DFT results

Crystal; Space group; Case; Method; Result
β-gallium(III) oxide; -; titanium–aluminum complex (TiGa–AlGa), charge 0, spin 1/2, on the Ga site with 6 O at a mean 2.00 Å and the Ga site with 6 O at a mean 2.00 Å, about C1 symmetry, nucleus: Ga with 4 O at 1.83 to 1.86 Å, 3.46 Å from the atom with the most spin; DD-PBE0 on HSE06 geometries; "nuclear quadrupole coupling constant (NQCC) of gallium-69 15.0 MHz; site spin magnetisation (Voronoi-cell integration) 0.000 electrons"
wurtzite gallium(III) nitride; P6₃mc, no. 186; substitutional beryllium on the gallium site (BeGa), charge 0, spin 1/2, about C3v symmetry, nucleus: Ga with 4 N at 1.94 to 1.95 Å, 4.37 Å from the atom with the most spin, mean of 6 alike; HSE; "nuclear quadrupole coupling constant (NQCC) of gallium-69 1.97 MHz; quadrupole asymmetry parameter 0.56; site spin magnetisation (Voronoi-cell integration) 0.001 electrons; Nd↑ − Nd↓ in the atom's PAW sphere 0.001 electrons"